First-principles data

Sc3C2 (R-3m) was studied in r²SCAN, where its formation energy equals -0.64 eV atom⁻¹.
TaMoAsP (Imm2) was studied in PET-OMAD-S (machine-learned potential), where its formation energy equals -0.67 eV atom⁻¹.
Within RPA@r2SCAN, GaTa2C (R-3m) is found to have a formation energy of -0.50 eV atom⁻¹.
Within r²SCAN, cadmium tin diarsenide (CdSnAs2) (Cm) is found to have a formation energy of -0.13 eV atom⁻¹. Experimentally, CdSnAs2 (I-42d) has a formation enthalpy of -60.7 kJ/mol.